DFT results

Within r2SCAN meta-GGA, NbW3 (space group Fm-3m) is found to have an atomic volume of 16 Å^3/atom.

ZnInGeN$_{3}$ (space group P2$_{1}$, monoclinic) (start: r²SCAN) was studied in G0W0 from r2SCAN, where its minimum direct G0W0 band gap (r2SCAN starting point) equals 1.97 eV and its minimum direct gap minus fundamental gap from G0W0 on top of r2SCAN equals 0.00 eV.